| Compound | Space group | Theory | Bulk modulus [GPa] |
|---|---|---|---|
| CoIrGa6 | Pmn21 | MACE-MPA-0 (machine-learned potential) | 106 |
| Na2CdSnSe4 | C2/m | PET-OMat-S (machine-learned potential) | 35 |
| YInTe2Cl2 | Pc | PET-OMat-S+D3(BJ) (machine-learned potential) | 15 |
| CoPt2Ni2 | Imm2 | PET-OMat-S (machine-learned potential) | 203 |
| Na2H6SeSO10 | P1 | MACE-MPA-0 (machine-learned potential) | 22 |
| ordered CuIn0.5Ga0.5Se2 | I-42m | r2SCAN+rVV10 | 69 |
| Ba3SnO5 | I4/mcm | PBEsol | 68 |
| ordered GaSb0.25As0.5P0.25 | P-42m | GFN1-xTB (tight binding) | 59 |
| ordered CsAl0.5Ga0.5S2 | C2 | SevenNet-l3i5 (machine-learned potential) | 12 |
| CoCu4 | C2/m | EAM (force field) | 132 |
| ordered Mg0.5Zn0.5O | P4/mmm | PBE | 159 |
| Hf2Nb2C2PN | I4/mmm | PET-OMat-S (machine-learned potential) | 229 |
| Cs3ScV2O8 | P-3m1 | CHGNet 0.3.0 (machine-learned potential) | 39 |
| AlGa3N4 | P-43m | PET-OMat-S (machine-learned potential) | 173 |
| PdNiGeSi | Pmc21 | SevenNet-0 (machine-learned potential) | 151 |
| Li2AgNbS4 | P-42m | PBEsol | 16 |